formula	space group	case	theory	remark	result
Ni(PF3)2(ads) on the mixed Ni–Si termination of NiSi(010) (unit cell edges b < a < c)	-	-	RPBE//rev-vdW-DF2	the same calculation in rev-vdW-DF2 missed its lab check	ΔEf [Ni(s), HF(g), PH3(g), H2(g) reference] -3.30 eV
amorphous InGaZnO4 surface bearing 6.9 OH groups per nm²	-	HfCl4 adsorbed on a full inhibitor layer of (dimethylamino)trimethylsilane (bound by SiMe3(NMe2) + H* → SiC3H9* + C2H7N; 3.4 per nm²), 1.16 nm² supercell	r2SCAN+rVV10	not checked against measurements; one patch of a glass that a learned potential made; the slab has a lower form	energy of molecular adsorption, with negative values meaning bound -0.38 eV
diamond cubic Si	-	hydrogen at an interstitial site neighboring a substitutional silver impurity, charge +1, spin 1/2, about C1 symmetry, nucleus: Si with 4 Si at 2.35 to 2.36 Å, 3.74 Å from the atom with the most spin	DD-PBE0 on HSE06 geometries	the isotropic part lacks core polarization	²⁹Si Fermi contact term -14.5 MHz; A_dip(²⁹Si) (A∥ = A_iso + 2A_dip) -4.26 MHz
Ti lattice diffusion in bcc Mo	-	-	PBEsol	the same calculation in r2SCAN missed its lab check	E(substitutional Ti) − E(most stable Ti state there) 0.00 eV; energy of substitutional Ti paired with an Mo-site vacancy, relative to the lowest-energy Ti state there 2.99 eV
hydroxylated (-111) surface of monoclinic ZrO2, with 4.5 bridging OH groups per nm²	-	butanal adsorbed, 1.33 nm² supercell, gas pressure 10 Pa	transition-state theory on HSE06-D3(BJ)//r2SCAN+rVV10	not checked against measurements; includes a rearrangement of the surface	log10 of the equilibrium fractional coverage by the intact molecule at 250 °C, ignoring reactions -2.8
beta-Si3N4	P63/m	Al on Si's site next to C on Si's site, charge -1	r2SCAN	such values missed their lab check	N 1s initial-state CLS (binding-energy scale, perfect-crystal reference) of one atom at a distance of 0.8 Å from the defect centre -0.59 eV; N 1s initial-state CLS (binding-energy scale, perfect-crystal reference) of one atom at a distance of 1.8 Å from the defect centre 0.17 eV; initial-state N 1s BE shift vs. the perfect crystal (avg. of 2 atoms, 2.5 Å from defect center) -1.46 eV; Si 2p initial-state CLS (binding-energy scale, perfect-crystal reference) of one atom at a distance of 2.5 Å from the defect centre -0.51 eV; initial-state N 1s BE shift vs. the perfect crystal (avg. of 2 atoms, 2.6 Å from defect center) 0.16 eV; N 1s initial-state CLS (binding-energy scale, perfect-crystal reference) of one atom at a distance of 3.1 Å from the defect centre -1.25 eV
the reaction CH3CH* → CH3* + CH* on Ru(0001)	-	-	RPBE//rev-vdW-DF2	not checked against measurements	ΔE of reaction with adsorbates at infinite separation -0.27 eV
Al(dmap) adsorbed on Ni(111)	-	dmap: 1-dimethylamino-2-propoxide	optB88-vdW//rev-vdW-DF2	the same calculation in rev-vdW-DF2 missed its lab check	energy of formation from Al(s), CH4(g), H2O(g), NH3(g) and H2(g) 1.01 eV
Ti substitutionals on Si sites at the (101) TB in C54 TiSi2	-	2.49 solute atoms nm⁻², cell setting with a shortest and c longest	LAK + Landauer transport	the same calculation in r2SCAN missed its lab check on pure metals' clean boundaries; may not be converged	segregation-induced change in GB specific resistance 1.34 fΩ m²; AR 2.31 fΩ m²; mean electron reflection probability 59.9 %; area-normalized Landauer conductance 0.2596 ×10¹⁵ S/m²
α-cristobalite SiO2(101) with 4.9 single silanols per nm²	-	etch step (*O)3SiF + CF2(g) → (*O)2SiF-CF2-*O (CF2 inserting into the Si-O back bond), 1.63 nm² cell	transition-state theory on HSE06-D3(BJ)//r2SCAN+rVV10 with a ωB97M-V cluster correction	r2SCAN+rVV10 missed its lab check on barriers	log₁₀ of the barrier-crossing rate (s⁻¹ per free site) from the gas phase at 25 °C and 1 Torr -10.8; log₁₀ of the barrier-crossing rate (s⁻¹ per free site) from the gas phase at 250 °C and 1 Torr -5.8; log₁₀ of the barrier-crossing rate (s⁻¹ per free site) from the gas phase at 600 °C and 1 Torr -2.9; log₁₀ of the surface reaction rate constant k (s⁻¹) from the adsorbed state at 25 °C -5.9; log₁₀ of the surface reaction rate constant k (s⁻¹) from the adsorbed state at 250 °C 1.4; log₁₀ of the surface reaction rate constant k (s⁻¹) from the adsorbed state at 600 °C 5.3
Co native oxide surface model: wurtzite CoO(0001), 5.7 OH/nm², all bridging	-	tricarbonyl(trimethylenemethane)ruthenium adsorbed on a full inhibitor layer of acetylacetone (enol) (bound by Hacac + OH* → C5H7O2* + H2O; 2.8 per nm²), less one molecule per cell,, 1.40 nm² supercell	r2SCAN+rVV10	not checked against measurements	energy of molecular adsorption, with negative values meaning bound -0.70 eV
an isolated pair of neutral Y and Ag atoms	-	lowest electronic state found	scalar-relativistic r2SCAN	-	HOMO level at 1.3 Å separation -3.57 eV; HOMO level at 1.4 Å separation -3.49 eV; HOMO level at 1.5 Å separation -3.44 eV; HOMO level at 1.6 Å separation -3.33 eV; HOMO level at 1.8 Å separation -3.01 eV; HOMO level at 2 Å separation -3.48 eV
neutral Ne atom interacting with a neutral Ag atom in vacuum	-	state: lowest found, energy reference: free atoms	scalar-relativistic LDA	not checked against measurements	interatomic potential at 0.2 Å 8708.0 eV; interatomic potential at 0.25 Å 5355.0 eV; interatomic potential at 0.3 Å 3497.8 eV; interatomic potential at 0.35 Å 2414.7 eV; interatomic potential at 0.4 Å 1736.8 eV; interatomic potential at 0.45 Å 1265.8 eV
Al(C2H5)Cl_ad → Al(C2H5)_ad + Cl_ad on Al-terminated γ-TiAl (110)	-	-	harmonic transition-state theory on rev-vdW-DF2	this method missed its lab check on barriers	log₁₀ of the forward rate constant kf (s⁻¹) at 200 °C 10.7; log₁₀ of the forward rate constant kf (s⁻¹) at 300 °C 11.0; log₁₀ of the forward rate constant kf (s⁻¹) at 400 °C 11.3; log10 of the reverse rate constant in s⁻¹ at 300 °C, per site at unit coverages 12.1
zinc-blende SiC	-	lithium-on-silicon substitution	DD-RSH-CAM	-	charge-state transition level (0/+) referenced to the VBM 0.52 eV; charge-state transition level (0/+) under the CBM 1.93 eV; charge-state transition level (-/0) referenced to the VBM 1.41 eV; charge-state transition level (-/0) under the CBM 1.03 eV; charge-state transition level (2-/-) referenced to the VBM 1.87 eV; charge-state transition level (2-/-) under the CBM 0.57 eV
reaction of HBr with Ga(OH)2(H2O)–AsH2 (model compound for GaAs) that cleaves the Ga–As linkage in aqueous solution	-	3 extra explicit H2O, [preassociated etchant] = 1 M, via initial coordination of the entering group to the metal	DLPNO-CCSD(T)/CBS//B3LYP-D4 plus ωB97M-V/SMD solvation	this method missed its lab check; in ωB97M-V/SMD it lies below a neighboring minimum, so is no barrier from that side; includes the metal's uptake of water; the metal may hold too few waters	Gibbs energy ΔG of the Ga–As bond-breaking transition state TS3 at 25 °C referenced to infinitely separated reactants -6.5 kJ/mol
rhombohedral (R3m) InGaZnO4 in which 6.25% of the In is replaced by W ([W] = 7.7×10²⁰ cm⁻³)	-	crystal with Ga and Zn in separate layers, periodic array of neutral dopants, at the undoped r2SCAN lattice, site symmetry 3m, no spin-orbit coupling	TASK on r2SCAN geometries	not checked against measurements; dopant states pin the Fermi level, so the carrier count is an estimate	rms electron–impurity matrix element times supercell volume at momentum transfer 0.60 Å⁻¹, 1.09 eV from the band edge 70 eV Å³
indium gallium oxide (amorphous, 1 In per 1 Ga)	-	O atom (neighbours Ga at 1.88 Å (which has 3 O), In at 2.12 Å (6 O), In at 2.17 Å (6 O); 3.1 Å from the defect) at an O vacancy (charge 0; the missing O was bonded to 1 In and 2 Ga; nearest metals Ga at 1.5 Å, Ga at 1.6 Å, In at 2.3 Å, In at 3.5 Å and Ga at 3.6 Å)	r2SCAN	not checked against measurements; a learned potential made the glass; includes a lasting rearrangement of the glass; with the core hole its sign may differ	initial-state ΔBE(O 1s) vs. the O mean in the defect-free film -0.22 eV; O 1s binding energy shift in the initial-state approximation, relative to the same atom without the defect -0.26 eV
reaction TiCl(a) → Ti(a) + Cl(a) on TiN(100) with a mixed N/Ti termination	-	-	harmonic transition-state theory on rev-vdW-DF2	this method missed its lab check on barriers	log₁₀ of the forward rate constant kf (s⁻¹) at 200 °C 0.5; log₁₀ of the forward rate constant kf (s⁻¹) at 300 °C 2.6; log₁₀ of the forward rate constant kf (s⁻¹) at 400 °C 4.1; log10 of the reverse rate constant in s⁻¹ at 300 °C, per site at unit coverages 11.9
ligand redistribution InF3(g) + Al(CH3)2Cl(g) → InClF2(g) + Al(CH3)2F(g)	-	-	ωB97X-D3(BJ)	-	newly formed In–Cl bond distance in product 1 2.27 angstrom; Mayer bond order between the newly bonded In and Cl atoms in the first product 1.09; Hirshfeld atomic charge of indium in product 1 0.87 e; new Al–F bond length in the second product 1.67 angstrom; MBO(Al–F) for the new bond in the second product 1.06; Hirshfeld charge on Al in the second product 0.65 e
gaseous AlH(CF3)	-	name: hydrido(trifluoromethyl)aluminium	binary-encounter-Bethe (BEB) theory on Hartree-Fock orbitals with an ωB97M-V threshold	not checked against measurements	total electron impact ionisation cross-section at 10 eV 0.236 Å²; total electron impact ionisation cross-section at 12 eV 0.524 Å²; total electron impact ionisation cross-section at 15 eV 1.06 Å²; total electron impact ionisation cross-section at 20 eV 2.15 Å²; total electron impact ionisation cross-section at 30 eV 4.35 Å²; total electron impact ionisation cross-section at 50 eV 6.50 Å²
reaction [Cu(H2O)4]⁺ + C3H4N2 ⇌ [Cu(C3H4N2)(H2O)2]⁺ + 2 H2O in water	-	ligand, in any protonation state: imidazole	ωB97M-V/SMD//B3LYP-D4 with no outer waters	this method missed its lab check; the method's mean absolute error on like measurements is 8.1 log units	binding constant expressed as log10 K at 25 °C 7.1; ΔG° of reaction at 25 °C -40.8 kJ/mol
an adatom of Al on free-standing monolayer GaS	-	-	dielectric-dependent range-separated hybrid r2SCAN	the defect holds the carrier little better than the perfect sheet does; such values missed their lab check	charge-state transition level (+/2+) referenced to the VBM 0.16 eV; charge-state transition level (+/2+) under the CBM 4.13 eV; vacuum-aligned ε(+2/+1) -7.18 eV
Cu(111) (clean surface)	-	Xe atom (no bond to the surface) of reacted XeF2 (split into Xe (with no bond to the surface) and 2 × F (on Cu)), areal coverage of 1.14 per square nanometer	PBEsol ΔSCF on r2SCAN+rVV10 geometries	not checked against measurements; other products may be lower	xenon 3d5/2 core-electron binding energy shift (ΔCEBE) from Xe bonded to 2 F in gaseous XeF2, after addition of the work function of the surface without adsorbate -4.64 eV